Task: estimate the WC result for AlAgCu2 (space group P-3m1).
Answer: formation energy per atom -0.01 eV atom⁻¹

Q: What does DFT-PBEsol give for ordered Ge<sub>0.25</sub>Si<sub>0.75</sub> (space group No. 5) (remark: doubtful: it includes the strain energy of another functional's geometry)?
A: The formation energy per atom is 0.13 eV atom⁻¹.

Task: estimate the DFT-PBEsol result for Ti<sub>4</sub>SiN<sub>3</sub> (space group No. 194).
Answer: formation energy per atom -1.67 eV atom⁻¹

Q: What does rSCAN give for dithallium carbonate (space group No. 193)?
A: The formation energy per atom is -1.19 eV atom⁻¹.
As measured, Tl2CO3 (C2/m) has a formation enthalpy of -700 kJ/mol (298 K).

Q: What does DFT (LDA) give for ZrTi7Si8 (space group Pmmm) (remark: doubtful: it includes the strain energy of another functional's geometry)?
A: The formation energy per atom is -0.61 eV atom⁻¹.

Task: estimate the RPBE result for AgGaSi (space group No. 216).
Answer: formation energy per atom 0.17 eV atom⁻¹

Task: estimate the DFT-r2SCAN result for MoCo2Ge (space group Fm-3m) (remark: doubtful).
Answer: formation energy per atom 0.03 eV atom⁻¹

Q: What does LAK give for Ta<sub>3</sub>TiC<sub>4</sub> (space group No. 12) (remark: doubtful: it includes the strain energy of another functional's geometry)?
A: The formation energy per atom is -0.79 eV atom⁻¹.

Q: What does SevenNet-l3i5 (machine-learned potential) give for TaNb<sub>2</sub>P<sub>3</sub> (space group No. 139) (remark: doubtful: it relaxed to a cell whose proportions differ from the given one's by over 8%)?
A: The formation energy per atom is -0.71 eV atom⁻¹.

Task: estimate the DFT-PBEsol result for AuAlS<sub>2</sub> (space group No. 164).
Answer: formation energy per atom -0.42 eV atom⁻¹

Task: estimate the DFT-r2SCAN result for yttrium oxytungstate (space group No. 64).
Answer: formation energy per atom -3.21 eV atom⁻¹
When Y2WO6 (P2/c) is measured, the formation enthalpy is -2929 kJ/mol.

Q: What does DFT (LDA) give for MnFe2NiB2 (space group Fmm2) (remark: doubtful: it includes the strain energy of another functional's geometry)?
A: The formation energy per atom is -0.34 eV atom⁻¹.

Q: What does LAK give for PtCu<sub>3</sub>Al (space group No. 160) (remark: doubtful: it includes the strain energy of another functional's geometry)?
A: The formation energy per atom is -0.14 eV atom⁻¹.

Q: What does DFT-PBE give for In2AsSb (space group P3m1)?
A: The formation energy per atom is -0.16 eV atom⁻¹.

Task: estimate the DFT-PBE result for Mg<sub>2</sub>HfGeO<sub>6</sub> (space group No. 146).
Answer: formation energy per atom -2.69 eV atom⁻¹

Task: estimate the PBE+U result for MnIr<sub>3</sub>O<sub>4</sub>F<sub>6</sub> (space group No. 225).
Answer: formation energy per atom -1.25 eV atom⁻¹

Q: What does DFT-PBEsol give for Hg4SSe2Te (space group Cm)?
A: The formation energy per atom is -0.16 eV atom⁻¹.

Task: estimate the PET-MAD-S 1.6 (machine-learned potential) result for Pb<sub>2</sub>Mo<sub>3</sub>C<sub>3</sub>Sn<sub>2</sub> (space group No. 156) (remark: doubtful: it includes the strain energy of another functional's geometry).
Answer: formation energy per atom 0.50 eV atom⁻¹

Q: What does DFT-PBE give for SnMoS4 (space group Imma)?
A: The formation energy per atom is -0.43 eV atom⁻¹.

Task: estimate the DFT-r2SCAN result for MoCo<sub>2</sub>Al (space group No. 123) (remark: doubtful: it includes the strain energy of another functional's geometry).
Answer: formation energy per atom -0.20 eV atom⁻¹

Q: What does DFT-PBEsol give for Nb<sub>5</sub>C<sub>2</sub>Ge<sub>2</sub>Sn (space group No. 160)?
A: The formation energy per atom is 0.22 eV atom⁻¹.

Q: What does DFT (LDA) give for silver sulfoiodide (space group No. 146)?
A: The formation energy per atom is -0.18 eV atom⁻¹.

Task: estimate the MACE-MPA-0 (machine-learned potential) result for CaZnRh<sub>4</sub>O<sub>8</sub> (space group No. 216).
Answer: formation energy per atom -1.28 eV atom⁻¹

Task: estimate the DFT-r2SCAN result for TiWRuCu (space group No. 99).
Answer: formation energy per atom -0.10 eV atom⁻¹